With r2SCAN meta-GGA, we obtain for a neutral Nb vacancy (site 4 of 4) in Ta2Nb4AsP5 in Cm (36-atom supercell, referenced to the pure elements) (remark: doubtful) a formation energy of 4.15 eV.
With DFT (PBEsol), we obtain for neutral interstitial H in rock-salt scandium mononitride in Fm-3m (32-atom supercell, Sc-rich conditions) a formation energy of 0.74 eV.
With PET-OMat-S (machine-learned potential), we obtain for neutral interstitial H in ordered In0.5Ga0.5P0.5As0.5 in R3m ((0001) biaxial strain ε = -0.75% (indexed on the ordered crystal's axes), 28 atoms per cell, elemental reference states) a formation energy of 1.09 eV.
Calculations on a neutral F vacancy in α-aluminum trifluoride (32-atom supercell, F-rich conditions) with DFT-LDA (remark: doubtful: it includes the strain energy of another functional's geometry) yield a formation energy of 7.37 eV.
With r2SCAN meta-GGA, we obtain for a neutral Zr vacancy (site 2 of 2) in ordered Hf0.2Zr0.8N in C2/m (30-atom supercell, referenced to the pure elements) (remark: doubtful: it includes the strain energy of another functional's geometry) a formation energy of 2.31 eV.
Calculations on neutral interstitial H in FeSi-type ruthenium monosilicide in P2_13 (32-atom supercell, Si-rich conditions) with DFT (PBEsol) yield a formation energy of 0.60 eV.
With DFT-LDA, we obtain for a neutral K vacancy in Laves phase KBi2 (24-atom supercell, Bi-rich conditions) (remark: doubtful: it includes the strain energy of another functional's geometry) a formation energy of 0.77 eV.
With DFT-LDA, we obtain for a neutral Zn antisite on the Ga site in zinc gallium oxide spinel (28-atom supercell, referenced to the pure elements) (remark: doubtful: it includes the strain energy of another functional's geometry) a formation energy of 2.85 eV.
Calculations on a neutral Al vacancy (site 1 of 3) in ordered Ga0.25Al0.75As in P2/m (32-atom supercell, referenced to the pure elements) with WC (remark: doubtful: it includes the strain energy of another functional's geometry) yield a formation energy of 1.76 eV.
With DFT (PBEsol), we obtain for a neutral Nb vacancy in ordered Hf0.5Zr0.5NbO4 in Pmm2 (24-atom supercell, referenced to the pure elements) a formation energy of 2.85 eV.
With MACE-MPA-0 (machine-learned potential), we obtain for a neutral As interstitial in CaMgZn4As4 in P-1 (30-atom supercell, referenced to the pure elements) a formation energy of 1.69 eV.
With PET-OMat-S (machine-learned potential), we obtain for a neutral Ge interstitial in 2H-germanium carbide (48-atom supercell, Ge-rich conditions) a formation energy of 8.99 eV.
Calculations on a neutral Cs antisite on the K site in ordered Cs0.5K0.5HF2 in I422 (+1.6% biaxial (001) strain, 32-atom supercell, elemental reference states) with DFT (PBEsol) yield a formation energy of -0.24 eV.
Calculations on a neutral Te vacancy (site 5 of 6) in a sheet of Bi3SbTe6 (20-atom cell, from the pure elements) with PBEsol+D3(BJ) (remark: doubtful: it includes the strain energy of another functional's geometry) yield a formation energy of 1.39 eV.
With DFT-LDA, we obtain for a neutral W vacancy in WMo2Si6 in C222 (36-atom supercell, referenced to the pure elements) (remark: doubtful: it includes the strain energy of another functional's geometry) a formation energy of 2.73 eV.
Calculations on a neutral Ta vacancy in TaW2N3 in R32 (24-atom cell, from the pure elements) with r2SCAN meta-GGA yield a formation energy of -0.52 eV.